First-principles data

PET-OMat-S (machine-learned potential) predicts that ZnFeGe2O6 [R3] has a bulk modulus B of 156 GPa. r2SCAN gives AlFeMnW [F-43m] a bulk modulus B of 266 GPa.